Calculated properties

## anti-ThCr2Si2-type La2BiO2, Hf dopant on a Bi site (Hf(Bi)), 11.1% Hf-doped
r²SCAN results
mean distance from the doped site to its 20 nearest neighbours: 3.894 Å
change in volume per atom: 1.805 %